Simulation summary

Formula & Space group & Case & Theory & Remark & Result \\
\hline
Si2(CN2)N2 & Aea2 & As atom occupying a Si lattice site & r2SCAN with HSE06 band edges & further charges may be stable & acceptor ionization energy (0/1-) 2.60 eV; E_CBM - E(0/1-) 3.17 eV \\
β-Co2As2O7 & C2/m & - & r2SCAN+U & - & net magnetization 0.0 μB/atom \\
L12 Ni3Pt (110) surface & Pm-3m & a half layer of Ni termination above NiPt & r²SCAN & - & on-site magnetic moment μ of the outermost Ni atoms 0.94 Bohr magnetons; on-site magnetic moment μ of the outermost Pt atoms 0.35 Bohr magnetons \\
Hf2Co12P7 (0001) surface & P-6 & HfCo6P4 termination above HfCo6P3 and, on the other side, HfCo6P3 termination above HfCo6P4 & r²SCAN & - & mean surface excess energy per unit area 2.41 J/m2; average isotropic surface stress (positive = tensile) 2.0 N/m \\
Sc2GeS4 (100) surface & Pnma & S termination above Ge, from the bulk band edges & r²SCAN & - & IP 5.4 eV \\
ZrO2 & P21/c & Mo migration by the interstitial mechanism, monoclinic, charge +2, unpaired electrons: 2 & HSE & In HSE06 the form with 0 unpaired electrons is 0.13 eV lower, and its own barrier is 3.35 eV & migration energy barrier along the [1 0 1] direction 2.49 eV \\
kesterite Cu2ZnGeS4 & I-4 & (110) surface, ending in CuGeS2 over CuZnS2 and, on the other side, ending in CuZnS2 over CuGeS2 & r²SCAN & - & mean surface excess energy per unit area 0.64 J/m2; average isotropic surface stress (positive = tensile) 0.4 N/m \\
ordered Hg0.5Cd0.25Zn0.25S (102) surface & I-42m & S termination above Hg2CdZnS2 & r²SCAN & - & change in distance of the outermost S atoms from the slab midplane on relaxation 0.12 Å \\
ZnB2C8N8 & P-3m1 & - & r2SCAN+rVV10 & - & calculated monolayer band gap 5.71 eV; calculated minimum vertical band gap of the free-standing layer 5.72 eV \\
PbCrO(BO3) & Pnma & (001) surface, ending in Pb over B, 2 O and O & r2SCAN+U & - & change in distance of the outermost Pb atoms from the slab midplane on relaxation -0.15 Å \\
Li2ScIO6 & R3 & C atom occupying an O lattice site, Wyckoff 9b, (x, y, z) = (0.01, 0.38, 0.45) & r2SCAN with HSE06 band edges & further charges may be stable & E(4+/2+) - E_VBM 1.48 eV; E_CBM - E(4+/2+) 3.18 eV; E(2+/1+) - E_VBM 2.93 eV; E_CBM - E(2+/1+) 1.73 eV; E(1+/0) - E_VBM 2.96 eV; donor ionization energy (1+/0) 1.70 eV \\
SrBi6O4(PO4)4 (001) surface & P-1 & Bi termination above O, from the bulk band edges & HSE & - & electron affinity 1.7 eV \\